Simulation summary

When monoclinic LiCd2InS4 (No. 10) is calculated with HSE06+D3, the average volume per atom is 22.4 A^3/atom. When Mg9PtAu8Sn5Ge4 (I-4m2) is calculated with r2SCAN, the average volume per atom is 21.0 A^3/atom. When tetragonal Hf17Te18 (No. 99) is calculated with r2SCAN+D3, the average volume per atom is 25.5 A^3/atom. When AlSiS3 (P-1) is calculated with optB86b-vdW, the average volume per atom is 22.0 A^3/atom. We ran r2SCANh on W3PoTe12O48 (P-1) and found that its average volume per atom is 11.7 A^3/atom. We ran r2SCAN+rVV10 on monoclinic Sn3O4F4 (No. 14) and found that its average volume per atom is 13.0 A^3/atom. We ran r2SCAN on orthorhombic LaCoGa (No. 62) and found that its average volume per atom is 20.1 A^3/atom. We ran r2SCAN on tetragonal Lu7Pt16Cu8Be (No. 139) and found that its average volume per atom is 15.6 A^3/atom.